{"formula": "Si–Mg–Ti–O glass (22.8 at.% Si, 11.9 at.% Mg, 2.6 at.% Ti and 62.7 at.% O)", "xc": "r2SCAN+rVV10", "remark": "a learned potential made the glass", "mass per unit volume [g/cm³]": 2.635, "E-modulus [GPa]": 83.5, "mean cation coordination number": 4.28, "average bond distance [Å]": 1.787, "ΔE_form [eV per atom]": -2.99}
{"formula": "GeSbTe glass (atomic ratio Ge:Sb:Te = 26:43:31)", "xc": "r2SCAN+rVV10", "remark": "a learned potential made the glass", "mass per unit volume [g/cm³]": 5.840, "E-modulus [GPa]": 30.3, "average CN": 3.08, "average bond distance [Å]": 2.776, "ΔE_form [eV per atom]": 0.0919}
{"formula": "AsTeSe glass (atomic ratio As:Te:Se = 13:39:48)", "xc": "r2SCAN+rVV10", "remark": "a learned potential made the glass", "mass per unit volume [g/cm³]": 5.027, "E-modulus [GPa]": 15.8, "average CN": 2.28, "average bond distance [Å]": 2.583, "ΔE_form [eV per atom]": 0.0678}
{"formula": "Hf–Ga–O glass (23 at.% Hf, 12.4 at.% Ga and 64.6 at.% O)", "xc": "r2SCAN+rVV10", "remark": "a learned potential made the glass", "mass per unit volume [g/cm³]": 8.218, "E-modulus [GPa]": 140, "mean cation coordination number": 5.85, "average bond distance [Å]": 2.054, "ΔE_form [eV per atom]": -3.18}
{"formula": "amorphous Al36Hf31Sr27Nb6 oxide", "xc": "r2SCAN+rVV10", "remark": "a learned potential made the glass", "mass per unit volume [g/cm³]": 5.601, "E-modulus [GPa]": 96.2, "mean cation coordination number": 5.59, "average bond distance [Å]": 2.162, "ΔE_form [eV per atom]": -3.40}
{"formula": "amorphous Ti75Si15Al10 oxide", "xc": "r2SCAN+rVV10", "remark": "a learned potential made the glass", "mass per unit volume [g/cm³]": 3.584, "E-modulus [GPa]": 115, "mean cation coordination number": 5.17, "average bond distance [Å]": 1.883, "ΔE_form [eV per atom]": -3.22}
{"formula": "Hf–Zr–Al–Y–O glass (17.2 at.% Hf, 7.7 at.% Zr, 5.6 at.% Al, 4.6 at.% Y and 65 at.% O)", "xc": "r2SCAN+rVV10", "remark": "a learned potential made the glass", "mass per unit volume [g/cm³]": 7.148, "E-modulus [GPa]": 144, "mean cation coordination number": 6.12, "average bond distance [Å]": 2.100, "ΔE_form [eV per atom]": -3.66}
{"formula": "Si–B–Na–O glass (22.8 at.% Si, 8.7 at.% B, 6.5 at.% Na and 62 at.% O)", "xc": "r2SCAN+rVV10", "remark": "a learned potential made the glass", "mass per unit volume [g/cm³]": 2.243, "E-modulus [GPa]": 50.7, "average bond distance [Å]": 1.748, "ΔE_form [eV per atom]": -2.81}
{"formula": "GeSe glass (atomic ratio Ge:Se = 13:87)", "xc": "r2SCAN+rVV10", "remark": "a learned potential made the glass", "mass per unit volume [g/cm³]": 4.188, "E-modulus [GPa]": 12.0, "average CN": 2.26, "average bond distance [Å]": 2.370, "ΔE_form [eV per atom]": -0.0276}
{"formula": "Al–La–O–N glass (34.4 at.% Al, 8.1 at.% La, 45.5 at.% O and 12.1 at.% N)", "xc": "r2SCAN+rVV10", "remark": "a learned potential made the glass", "mass per unit volume [g/cm³]": 3.941, "E-modulus [GPa]": 135, "mean cation coordination number": 4.70, "average bond distance [Å]": 2.016, "ΔE_form [eV per atom]": -2.89}
{"formula": "amorphous Si87Ba13 oxynitride with 55% N", "xc": "r2SCAN+rVV10", "remark": "a learned potential made the glass", "mass per unit volume [g/cm³]": 3.256, "E-modulus [GPa]": 123, "mean cation coordination number": 4.47, "average bond distance [Å]": 1.974, "ΔE_form [eV per atom]": -1.91}
{"formula": "Si–B–Zr–O–N glass (23.2 at.% Si, 9.4 at.% B, 6.7 at.% Zr, 34 at.% O and 26.7 at.% N)", "xc": "r2SCAN+rVV10", "remark": "a learned potential made the glass", "mass per unit volume [g/cm³]": 3.139, "E-modulus [GPa]": 127, "mean cation coordination number": 4.06, "average bond distance [Å]": 1.751, "ΔE_form [eV per atom]": -2.09}
{"formula": "GeAsTeSe glass (atomic ratio Ge:As:Te:Se = 15:9:26:50)", "xc": "r2SCAN+rVV10", "remark": "a learned potential made the glass", "mass per unit volume [g/cm³]": 4.666, "E-modulus [GPa]": 16.0, "average CN": 2.42, "average bond distance [Å]": 2.485, "ΔE_form [eV per atom]": -0.0605}
{"formula": "Sr–Si–Al–O glass (22.2 at.% Sr, 16.5 at.% Si, 2.5 at.% Al and 58.8 at.% O)", "xc": "a learned potential", "density (d) [g/cm³]": 3.686, "total atom concentration [atoms/nm³]": 64.98, "mean cation coordination number": 5.547}
{"formula": "amorphous Sb34As20Te46", "xc": "r2SCAN+rVV10", "remark": "a learned potential made the glass", "mass per unit volume [g/cm³]": 5.744, "E-modulus [GPa]": 22.2, "average CN": 2.72, "average bond distance [Å]": 2.804, "ΔE_form [eV per atom]": 0.0432}
{"formula": "amorphous Ge21Sn6S45Se28", "xc": "r2SCAN+rVV10", "remark": "a learned potential made the glass", "mass per unit volume [g/cm³]": 3.357, "E-modulus [GPa]": 15.3, "average CN": 2.56, "average bond distance [Å]": 2.313, "ΔE_form [eV per atom]": -0.207}
{"formula": "Al–Si–P–O glass (20.1 at.% Al, 10.8 at.% Si, 5 at.% P and 64.2 at.% O)", "xc": "r2SCAN+rVV10", "remark": "a learned potential made the glass", "mass per unit volume [g/cm³]": 2.623, "E-modulus [GPa]": 91.1, "mean cation coordination number": 4.21, "average bond distance [Å]": 1.710, "ΔE_form [eV per atom]": -2.98}
{"formula": "non-crystalline TaMoNi (atomic ratio Ta:Mo:Ni = 76:19:5)", "xc": "r²SCAN", "remark": "a learned potential made the glass", "mass per unit volume [g/cm³]": 14.86, "average CN": 12.8, "average bond distance [Å]": 2.961, "ΔE_form [eV per atom]": 0.135}
{"formula": "non-crystalline FeZrB (atomic ratio Fe:Zr:B = 71:13:16)", "xc": "r²SCAN", "remark": "a learned potential made the glass", "mass per unit volume [g/cm³]": 7.235, "average CN": 12.1, "average bond distance [Å]": 2.580, "ΔE_form [eV per atom]": -0.00676}
{"formula": "amorphous Al60Si26B14 oxynitride with 5% N", "xc": "r2SCAN+rVV10", "remark": "a learned potential made the glass", "mass per unit volume [g/cm³]": 2.676, "E-modulus [GPa]": 103, "mean cation coordination number": 4.13, "average bond distance [Å]": 1.718, "ΔE_form [eV per atom]": -2.91}
{"formula": "amorphous Co68Nb16P16", "xc": "r²SCAN", "remark": "a learned potential made the glass", "mass per unit volume [g/cm³]": 8.356, "average CN": 12.2, "average bond distance [Å]": 2.563, "ΔE_form [eV per atom]": -0.153}
{"formula": "non-crystalline FeCoHf (atomic ratio Fe:Co:Hf = 49:36:15)", "xc": "r²SCAN", "remark": "a learned potential made the glass", "mass per unit volume [g/cm³]": 9.684, "average CN": 12.6, "average bond distance [Å]": 2.640, "ΔE_form [eV per atom]": -0.0136}
{"formula": "Hf–Zr–La–Nb–O glass (10.4 at.% Hf, 9.7 at.% Zr, 7 at.% La, 6.4 at.% Nb and 66.6 at.% O)", "xc": "r2SCAN+rVV10", "remark": "a learned potential made the glass", "mass per unit volume [g/cm³]": 6.583, "E-modulus [GPa]": 110, "mean cation coordination number": 6.30, "average bond distance [Å]": 2.178, "ΔE_form [eV per atom]": -3.55}
{"formula": "In–Hf–O glass (29.9 at.% In, 8.4 at.% Hf and 61.7 at.% O)", "xc": "r2SCAN+rVV10", "remark": "a learned potential made the glass", "mass per unit volume [g/cm³]": 7.425, "E-modulus [GPa]": 120, "mean cation coordination number": 5.84, "average bond distance [Å]": 2.150, "ΔE_form [eV per atom]": -2.25}
{"formula": "non-crystalline CoNbW (atomic ratio Co:Nb:W = 68:20:12)", "xc": "r²SCAN", "remark": "a learned potential made the glass", "mass per unit volume [g/cm³]": 10.48, "average CN": 12.5, "average bond distance [Å]": 2.638, "ΔE_form [eV per atom]": 0.135}
{"formula": "Hf–Zn–O glass (27.3 at.% Hf, 9.1 at.% Zn and 63.6 at.% O)", "xc": "r2SCAN+rVV10", "remark": "a learned potential made the glass", "mass per unit volume [g/cm³]": 8.869, "E-modulus [GPa]": 132, "mean cation coordination number": 5.84, "average bond distance [Å]": 2.079, "ΔE_form [eV per atom]": -3.34}
{"formula": "GaSbSe glass (atomic ratio Ga:Sb:Se = 5:57:38)", "xc": "r2SCAN+rVV10", "remark": "a learned potential made the glass", "mass per unit volume [g/cm³]": 5.573, "E-modulus [GPa]": 25.2, "average CN": 2.84, "average bond distance [Å]": 2.729, "ΔE_form [eV per atom]": -0.108}
{"formula": "GeAsSbSe glass (atomic ratio Ge:As:Sb:Se = 18:8:12:62)", "xc": "r2SCAN+rVV10", "remark": "a learned potential made the glass", "mass per unit volume [g/cm³]": 4.463, "E-modulus [GPa]": 14.6, "average CN": 2.59, "average bond distance [Å]": 2.464, "ΔE_form [eV per atom]": -0.173}
{"formula": "Si–B–Y–Al–O glass (15.2 at.% Si, 10.4 at.% B, 5.9 at.% Y, 5.5 at.% Al and 63 at.% O)", "xc": "r2SCAN+rVV10", "remark": "a learned potential made the glass", "mass per unit volume [g/cm³]": 2.870, "E-modulus [GPa]": 76.6, "mean cation coordination number": 4.23, "average bond distance [Å]": 1.785, "ΔE_form [eV per atom]": -3.03}
{"formula": "Sn–In–O glass (18.5 at.% Sn, 17.8 at.% In and 63.7 at.% O)", "xc": "r2SCAN+rVV10", "remark": "a learned potential made the glass", "mass per unit volume [g/cm³]": 6.697, "E-modulus [GPa]": 115, "mean cation coordination number": 5.75, "average bond distance [Å]": 2.106, "ΔE_form [eV per atom]": -1.77}
{"formula": "amorphous Fe74P16Si10", "xc": "r²SCAN", "remark": "a learned potential made the glass", "mass per unit volume [g/cm³]": 6.924, "average CN": 12.2, "average bond distance [Å]": 2.558, "ΔE_form [eV per atom]": -0.137}
{"formula": "Ge5Se3S2 glass", "xc": "r2SCAN+rVV10", "remark": "a learned potential made the glass", "mass per unit volume [g/cm³]": 4.383, "E-modulus [GPa]": 32.5, "average CN": 2.97, "average bond distance [Å]": 2.442, "ΔE_form [eV per atom]": -0.132}